Zr₂Al₃ (1 1 0) surface (No. 83), t_film = 18.7 Å
functional: DFT-r2SCAN
computed VBM–CBM gap: 0.00 eV